According to HSE, an O vacancy near the interface of HfO2 on GaAs(110) (0.8 Å into the amorphous HfO2 from interface 1, the upper (110) face of GaAs against HfO2, at a site bonded to 1 Ga + 2 Hf) (remark: one site in one model; a metastable level; the glass itself may hold the carrier; not converged with the cell's size; this method missed its lab check; includes rebonding) has a vertical level above valence band of GaAs (charge 0 to -1) of 1.66 eV, a relaxation energy after the vertical transition (charge 0 to -1) of 0.50 eV, a vertical level above valence band of GaAs (charge -1 to 0) of 0.16 eV, a relaxation energy after the vertical transition (charge -1 to 0) of 0.99 eV and a mass-weighted displacement ΔQ between the charge states (0/-1) of 26.7 amu^½ Å. According to HSE, V_As near the Al0.25Ga0.75As/GaAs(001) interface, with the Al0.25Ga0.75As pseudomorphic (distance into Al0.25Ga0.75As from interface 1: 2.1 Å, first coordination shell of 1 Al and 3 Ga) (remark: one site in one model; a metastable level; this method missed its lab check) has a vertical level above valence band of GaAs (charge +3 to +2) of 0.41 eV, a relaxation energy after the vertical transition (charge +3 to +2) of 0.38 eV and a mass-weighted displacement ΔQ between the charge states (+3/+2) of 4.5 amu^½ Å. According to HSE, an As vacancy near the interface of Al2O3 on Ga-terminated GaAs(001) (4.7 Å into the GaAs from interface 1, the upper cation-terminated (001) face of GaAs against Al2O3, at a site bonded to 4 Ga) (remark: one site in one model; a metastable level; this method missed its lab check; includes rebonding) has a vertical level above valence band of GaAs (charge 0 to -1) of 1.18 eV, a relaxation energy after the vertical transition (charge 0 to -1) of 0.52 eV, a vertical level above valence band of GaAs (charge -1 to 0) of 0.29 eV, a relaxation energy after the vertical transition (charge -1 to 0) of 0.38 eV and a mass-weighted displacement ΔQ between the charge states (0/-1) of 15.3 amu^½ Å.